DFT results

CuTh2 (space group I4/mcm) | r2SCAN | shortest Cu–Cu bond length: 2.85 Å | NN Th–Cu separation: 3.10 Å
Ga2Rh2Mg (space group P4/mbm) | r2SCAN | NN Rh–Ga separation: 2.52 Å | NN Mg–Rh separation: 2.72 Å
Ag6Mg (space group R-3m) | r2SCAN | shortest Ag–Ag bond length: 2.82 Å | NN Mg–Ag separation: 2.83 Å
BaSe2S (space group Cc) | r2SCAN+rVV10 | NN Se–S separation: 2.27 Å | NN Ba–S separation: 3.23 Å
LaFe2SnO6 (space group P1) | r2SCAN+U | NN Fe–O separation: 1.96 Å | NN Sn–O separation: 2.06 Å | NN La–O separation: 2.34 Å
Hf4ZrRh (space group P4/mmm) | r2SCAN | NN Hf–Rh separation: 2.81 Å | shortest Hf–Hf bond length: 3.08 Å | NN Hf–Zr separation: 3.21 Å
V6O7F5 (space group P1) | r2SCAN+U | NN V–O separation: 1.82 Å | NN V–F separation: 1.99 Å
Al5IrMg (space group P4/mmm) | r2SCAN | NN Ir–Al separation: 2.52 Å | shortest Al–Al bond length: 2.69 Å | NN Mg–Al separation: 2.86 Å
NiPd3Sb2 (space group Ibam) | r2SCAN | NN Ni–Sb separation: 2.60 Å | NN Pd–Sb separation: 2.66 Å
Ac2LaCs3O6 (space group C2/m) | r2SCAN | NN La–O separation: 2.49 Å | NN Ac–O separation: 2.55 Å | NN Cs–O separation: 3.15 Å
GaMoVC (space group P63mc) | r2SCAN | NN V–C separation: 2.02 Å | NN Mo–C separation: 2.11 Å | NN V–Ga separation: 2.68 Å
AgSb5 (space group Cmmm) | r2SCAN+rVV10 | NN Ag–Sb separation: 2.99 Å | shortest Sb–Sb bond length: 2.99 Å
L21 InTiPd2 | r2SCAN | NN Pd–In separation: 2.77 Å | NN Pd–Ti separation: 2.77 Å
TiLiNaN2 (space group C2/m) | r2SCAN | NN Ti–N separation: 1.92 Å | NN Li–N separation: 1.97 Å | NN Na–N separation: 2.35 Å
Ag2Mg7Sr3 (space group R-3m) | r2SCAN | NN Mg–Ag separation: 2.85 Å | shortest Mg–Mg bond length: 3.15 Å | NN Sr–Ag separation: 3.64 Å | NN Sr–Mg separation: 3.70 Å
Cu2PdNb (space group Pmmn) | r2SCAN | NN Pd–Cu separation: 2.61 Å | NN Nb–Cu separation: 2.66 Å
Pd2Ir2La3Si4 (space group Immm) | r2SCAN | shortest Si–Si bond length: 2.39 Å | NN Ir–Si separation: 2.42 Å | NN Pd–Si separation: 2.49 Å | NN La–Pd separation: 3.18 Å | NN La–Si separation: 3.19 Å
TiRb2Si6O15 (space group Cc) | r2SCAN | NN Si–O separation: 1.59 Å | NN Ti–O separation: 1.93 Å | NN Rb–O separation: 2.93 Å
Mg2PdSn2 (space group I41/amd) | r2SCAN | NN Mg–Pd separation: 2.73 Å | NN Pd–Sn separation: 2.77 Å
ThAuKSe3 (space group Cmcm) | r2SCAN+rVV10 | NN Au–Se separation: 2.59 Å | NN Th–Se separation: 2.94 Å | NN K–Se separation: 3.29 Å
RuCrV6 (space group Cmmm) | r2SCAN | NN V–Cr separation: 2.52 Å | shortest V–V bond length: 2.53 Å | NN V–Ru separation: 2.57 Å
TiMnAl2 (space group Cmcm) | r2SCAN | NN Mn–Al separation: 2.48 Å | NN Ti–Mn separation: 2.71 Å
Ga2CoZr6H10 (space group P-62c) | r2SCAN | NN Co–H separation: 1.67 Å | NN Zr–H separation: 2.05 Å | shortest Ga–Ga bond length: 2.82 Å
Fe3Ti2Si (space group P63/mmc) | r2SCAN | shortest Fe–Fe bond length: 2.34 Å | NN Fe–Si separation: 2.41 Å | NN Ti–Fe separation: 2.79 Å